Computed values

formula	space group	system	method	surface energy [J/m²]
orthorhombic cesium strontium fluoride (Cs2SrF4)	Pbam, orthorhombic	(111) surface plane	r2SCAN	0.27